DFT results

| crystal | symmetry | functional | calculated band gap Eg [eV] |
|---|---|---|---|
| In5GaAs2P4 | C2 | HSE06 | 1.15 |
| Pt3Zn | I4/mmm | HISS+SOC | 0.00 |